Computed values

We ran PBEsol on the band of the Si-O stretch of O bonded to Hf and Si (mixed with the Hf-O stretch of O bonded to Hf and Si; one mode per cell) at the reacting site after the step O-Hf(C5H5)2Cl* + H2O → O-Hf(C5H5)2(OH)* + HCl (earlier: HfCp2Cl2 binds at O-H and loses Cl as HCl) on α-cristobalite SiO$_{2}$(101) surface with 4.9 single silanol groups per nm² (simulation cell of 1.6 nm²) (remark: not checked against measurements; another conformer than in r2SCAN+rVV10; the product may have lower forms; rough, from few k-points) and found that its infrared intensity (per cell, summed over both in-plane directions) is 34 km/mol.
When the band of the wag of SiH2 bonded to Cl and Ge (one mode per cell) at the reacting site after the step SiH3Cl(g) → SiH2Cl* + H* (at neighbouring atoms of two dimers in one row (bare Si and bare Ge)) on clean Si(001)-2×1 (2.4 nm² cell) is calculated with r²SCAN+rVV10 (remark: not checked against measurements; the product may have lower forms), the infrared intensity (per cell, field normal to the surface) is 110 km/mol.
When the band of the antisymmetric Mo-F stretch of F bonded to Mo (one mode per cell) at the reacting site before the step O-MoF5* + H2O → O-MoF4(OH)* + HF (earlier: MoF6 binds at O-H and loses F as HF) on hydroxyl-terminated monoclinic HfO$_{2}$($\bar{1}$11) with 2.3 terminal and 2.3 bridged OH per nm² (simulation cell of 1.3 nm²) is calculated with PBEsol (remark: not checked against measurements; other bonds also changed, which the equation doesn't show; rough, from few k-points), the infrared intensity (per cell, summed over both in-plane directions) is 300 km/mol.
We ran PBEsol on the band of the bend of OH bonded to two Zn (the 3rd highest in wavenumber of 3 such; one mode per cell) at the reacting site before the step O-MoO2Cl* + H2O → O-MoO2(OH)* + HCl (earlier: MoO2Cl2 binds at O-H and loses Cl as HCl) on a-InGaZnO$_{4}$ surface at a coverage of 6.9 OH/nm² (simulation cell of 1.2 nm²) (remark: not checked against measurements; one small patch, and a learned potential made the glass; rough, from few k-points) and found that its infrared intensity (per cell, summed over both in-plane directions) is 31 km/mol.
When the band of the Hf-O stretch of OH bonded to Ge and Hf (mixed with the antisymmetric Hf-Cl stretch of Cl bonded to Hf; one mode per cell) at the reacting site after the step O-H* + HfCl4 → O-HfCl3* + HCl on dimerized Ge(100)-(2×1) slab with one Ge–OH and one Ge–H bond per dimer (all Ge–OH on the same side of the row) (simulation cell of 1.3 nm²) is calculated with PBEsol (remark: not checked against measurements; the product may have lower forms), the infrared intensity (per cell, field normal to the surface) is 1.7 km/mol.
We ran PBEsol on the band of the N-C stretch of CH3 bonded to N (mixed with the C-C stretch of CH3 bonded to C; the lower in wavenumber of 2 such; one mode per cell) at the reacting site before the step N-Hf(NH2)(NEtMe)2* + NH3 → N-Hf(NH2)2(NEtMe)* + HNEtMe (earlier: Hf(NEtMe)4 binds at N-H and loses NEtMe as HNEtMe, then NH3 replaces the grafted group's NEtMe with NH2, releasing HNEtMe) on β-Si$_{3}$N$_{4}$(0001) with 6.0 NH$_{2}$/nm² and 6.0 NH/nm² (simulation cell of 1.5 nm²) (remark: not checked against measurements) and found that its infrared intensity (per cell, field normal to the surface) is 12 km/mol.
When the band of the bend of CH bonded to two C (mixed with the C-C stretch of CH bonded to two C; the highest in wavenumber of 9 such; one mode per cell) at the reacting site after the step O-H* + SiPh(OMe)3 → O-SiPh(OMe)2* + MeOH on hydroxylated α-Al2O3(0001), with 15.3 bridging OH per nm² (1.4 nm² cell) is calculated with r²SCAN+rVV10 (remark: not checked against measurements; the product may have lower forms), the infrared intensity (per cell, field normal to the surface) is 0.3 km/mol.
When the band of the antisymmetric deformation of CH3 bonded to three Mo (the higher in wavenumber of 2 such; one mode per cell) at the reacting site after the step OMe* → O* + CH3* (earlier: OMe is adsorbed alone) on bare molybdenum (110) substrate (simulation cell of 1.1 nm²) is calculated with rev-vdW-DF2 (remark: not checked against measurements; the product may have lower forms), the infrared intensity (per cell, field normal to the surface) is 0.0 km/mol.
When the band of the antisymmetric deformation of CH3 bonded to Si (the lower in wavenumber of 2 such; one mode per cell) at the reacting site after the step SiMe3* → SiMe2* + Me* (earlier: SiMe3(NMe2) dissociates at its bond to NMe2) on bare Ru(0001) (1.0 nm² cell) is calculated with rev-vdW-DF2 (remark: not checked against measurements; the product may have lower forms), the infrared intensity (per cell, field normal to the surface) is 0.1 km/mol.